| formula | symmetry | theory | density of states at the Fermi level [per eV per atom] |
|---|---|---|---|
| La₃Pd₃Al₈ | Immm, #71 | r2SCAN meta-GGA | 0.39 |
| Ba₆ZnGa₃ | P2₁/m, #11 | r2SCAN meta-GGA | 0.66 |
| Ba₄IrAuBr₂ | P2/m, #10 | r2SCAN+rVV10 | 0.66 |
| HfPtGa | P6̄2c, #190 | r2SCAN meta-GGA | 0.34 |
| Ta₂V₃Si | P6₃/mmc, #194 | r2SCAN meta-GGA | 0.90 |
| YCoSn₃ | I4mm, #107 | r2SCAN meta-GGA | 0.33 |
| Sc₃Ag₄Ge₂ | P6̄2m, #189 | r2SCAN meta-GGA | 0.39 |
| Ca₃Pt₂Zn | Pnma, #62 | r2SCAN meta-GGA | 0.38 |
| Pd₆In₂As | P6̄2m, #189 | r2SCAN meta-GGA | 0.34 |
| Ba6Ag5Ge | Immm | r2SCAN meta-GGA | 0.78 |
| Mg₃Ga₂ | P4/mbm, #127 | r2SCAN meta-GGA | 0.36 |
| SrRh₆As₄ | P6̄m2, #187 | r2SCAN meta-GGA | 0.48 |
| CrMnP | Pnma, #62 | r2SCAN meta-GGA | 0.39 |
| Hf2CrAl | P4/mmm | r2SCAN meta-GGA | 0.61 |
| ZrFe4Cu | F-43m | r2SCAN meta-GGA | 0.40 |
| ScHfNi | Pnma, #62 | r2SCAN meta-GGA | 0.58 |
| Mg₁₄AlSn | Amm2, #38 | r2SCAN meta-GGA | 0.39 |
| ZrNbW14 | Cmmm | r2SCAN meta-GGA | 0.37 |
| V3CP | Pnma | r2SCAN meta-GGA | 0.65 |
| Zn₈Al | I4/mmm, #139 | r2SCAN meta-GGA | 0.28 |
| Ba2MgAg4Ge3 | P-4m2 | r2SCAN meta-GGA | 0.39 |
| Sr₂Pd₆P₃ | P6̄2m, #189 | r2SCAN meta-GGA | 0.23 |
| CaMgCd₄ | C2/m, #12 | r2SCAN meta-GGA | 0.40 |
| Ti₆RhC₄ | Cmcm, #63 | r2SCAN meta-GGA | 0.31 |
| Ti₃InB | Pm3̄m, #221 | r2SCAN meta-GGA | 0.29 |
| EuAuIn₂ | Cmcm, #63 | r2SCAN meta-GGA | 0.47 |
| TaV₂Pt | P4₂/mmc, #131 | r2SCAN meta-GGA | 0.84 |
| Ta₂Nb₃Ru₂ | C2/m, #12 | r2SCAN meta-GGA | 0.51 |
| MnRu₄Al₃ | Pmmm, #47 | r2SCAN meta-GGA | 0.74 |
| HfZr₂Zn₆ | P6/mmm, #191 | r2SCAN meta-GGA | 0.66 |
| Ba₂AuSb₃ | Fmmm, #69 | r2SCAN+rVV10 | 0.31 |
| YMn2CP | Cmcm | r2SCAN meta-GGA | 0.20 |